First-principles data

Task: estimate the GLLB-SC result for cubic CsSnBr3.
Answer: me* 0.19 m0